{"compound": "wurtzite AlN", "system": "Zr replacing Al neighboring Hf replacing Al (ZrAl–HfAl), charge +1, spin 1/2, about C1 symmetry, nucleus: Al with 4 N at 1.87 to 1.91 Å, 3.09 Å from the atom with the most spin", "method": "r2SCAN on HSE06 geometries", "aluminum-27 nuclear quadrupole coupling eQV_zz/h [MHz]": -3.30, "integrated spin magnetization in the atom's Voronoi volume [electrons]": 0.066}
{"compound": "Ni on Si's site near the interface of pseudomorphic Si0.75Ge0.25 on Si(001)", "system": "2.1 Å into the Si0.75Ge0.25 from interface 1, site bonded to 4 Si", "method": "HISS", "remark": "one site in one model", "thermodynamic charge-state transition energy (0/-1) from the valence band top of Si0.75Ge0.25 [eV]": 0.49, "thermodynamic charge-state transition energy (-1/-2) from the valence band top of Si0.75Ge0.25 [eV]": 0.89}